{"formula": "In-Zn-O in the amorphous phase (In:Zn at. ratio 1:5)", "case": "O atom (bonded to 4 Zn; 2.54 Å from the defect) at an O vacancy (charge +2; the missing O was bonded to 2 In and 2 Zn; nearest metals Zn at 2.0 Å, In at 2.4 Å, Zn at 2.6 Å, In at 2.9 Å and Zn at 3.3 Å)", "xc": "LAK on r²SCAN geometries", "remark": "such values missed their lab check; a learned potential made the glass", "¹⁷O quadrupolar coupling constant C_Q [MHz]": 2.12}
{"formula": "Ga-Zn-O in the amorphous phase (Ga:Zn at. ratio 2:1)", "case": "O atom (bonded to 1 Ga and 2 Zn; 3.48 Å from the defect) (the higher in coupling of 2 such) at interstitial H (charge -1; as a hydroxyl; nearest metals Zn at 2.3 Å, Ga at 2.4 Å, Ga at 2.5 Å, Ga at 2.7 Å and Ga at 2.8 Å)", "xc": "LAK on r²SCAN geometries", "remark": "such values missed their lab check; a learned potential made the glass; metals trap two of the electrons; includes a lasting rearrangement of the glass", "¹⁷O quadrupolar coupling constant C_Q [MHz]": 5.22}
{"formula": "amorphous indium gallium zinc oxide with an atomic ratio of In:Ga:Zn = 1:4:1", "case": "O atom (bonded to 1 In and 2 Ga; 2.84 Å from the defect) at an O vacancy (charge 0; the missing O was bonded to 3 Ga; nearest metals Ga at 1.2 Å, Ga at 1.7 Å, Ga at 3.0 Å, Zn at 3.1 Å and Ga at 3.5 Å)", "xc": "HSE06 on r²SCAN geometries", "remark": "such values missed their lab check; a learned potential made the glass", "¹⁷O quadrupolar coupling constant C_Q [MHz]": 5.04}
{"formula": "amorphous In-Ga-Zn oxide (In:Ga:Zn = 2:1:3)", "case": "O atom (bonded to 1 In, 1 Ga and 1 Zn at 1.84 to 2.09 Å), defect-free, quenched sample 6", "xc": "r²SCAN", "remark": "such values missed their lab check; a learned potential made the glass", "¹⁷O quadrupolar coupling constant C_Q [MHz]": 4.31, "quadrupole asymmetry parameter η": 0.08}
{"formula": "amorphous In-Ga-Zn oxide (In:Ga:Zn = 2:3:1)", "case": "O atom (bonded to 1 In, 2 Ga and 1 Zn; 3.40 Å from the defect) at interstitial H (charge +1; as a hydroxyl; nearest metals Ga at 2.6 Å, Ga at 2.6 Å, In at 2.7 Å, Zn at 2.8 Å and Ga at 2.8 Å)", "xc": "r²SCAN", "remark": "such values missed their lab check; a learned potential made the glass; includes a lasting rearrangement of the glass", "¹⁷O quadrupolar coupling constant C_Q [MHz]": 2.23, "quadrupole asymmetry parameter η": 0.77}
{"formula": "amorphous indium gallium zinc oxide with an atomic ratio of In:Ga:Zn = 5:1:6", "case": "O atom (bonded to 2 In, 1 Ga and 1 Zn at 1.86 to 2.35 Å), quenched structure 5, no defects", "xc": "HSE06 on r²SCAN geometries", "remark": "such values missed their lab check; a learned potential made the glass", "¹⁷O quadrupolar coupling constant C_Q [MHz]": 2.85}
{"formula": "amorphous InGaZnO4 of low density (5.24 g/cm³)", "case": "O atom (bonded to 1 In, 1 Ga and 1 Zn; 3.35 Å from the defect) at an O vacancy with one H 2.5 Å away (charge -1; as H on metal; the missing O was bonded to 2 In and 2 Zn; the metals nearest to the vacant site are In at 1.7 Å, Zn at 1.8 Å, In at 2.1 Å, Zn at 2.3 Å and Ga at 3.4 Å)", "xc": "r²SCAN", "remark": "such values missed their lab check; a learned potential made the glass; it may ionize in a larger cell; metals trap two of the electrons, and in HSE06 such forms are almost never as stable as charge +1; the sign means little, as η is near 1", "¹⁷O quadrupolar coupling constant C_Q [MHz]": -3.19, "quadrupole asymmetry parameter η": 0.96}
{"formula": "In-Zn-O in the amorphous phase (In:Zn at. ratio 2:1)", "case": "O atom (bonded to 3 In and 1 Zn; 3.14 Å from the defect) at two interstitial H from a split H2 (charge 0; as one H on metal and a hydroxyl; the metals nearest to either H are Zn at 1.6 Å, Zn at 2.4 Å, In at 2.5 Å, Zn at 2.6 Å and In at 2.7 Å)", "xc": "r²SCAN", "remark": "such values missed their lab check; a learned potential made the glass", "¹⁷O quadrupolar coupling constant C_Q [MHz]": 0.79, "quadrupole asymmetry parameter η": 0.38}